Si(111), with one H on each top Si atom, surface Si atom (bonded to 3 Si, and to C of the adsorbate; level with the adsorbate-free surface's top heavy atom) beside reacted CH2 (turned into CH3 (with H from the slab, on Si)), coverage 0.87 per nm² / PBEsol ΔSCF on r²SCAN+rVV10 geometries (remark: other products may be lower) / core-level Si 2p3/2 binding energy (from the vacuum level of the adsorbate-free surface, calibrated to one measured line): 104.28 eV / core-level Si 2p3/2 binding-energy shift (relative to the substrate's own line): 0.15 eV
hydroxylated monoclinic HfO2(-111), with 2.3 terminal OH and 2.3 bridging OH per nm², Si atom (bonded to 2 H and 2 N, and to O of the surface) of intact adsorbed SiH2(NEt2)2, coverage 0.57 per nm² / PBEsol ΔSCF on r²SCAN+rVV10 geometries (remark: its lab check passed, but had no case like this) / core-level Si 2p3/2 binding energy (from the vacuum level of the adsorbate-free surface, calibrated to one measured line): 105.61 eV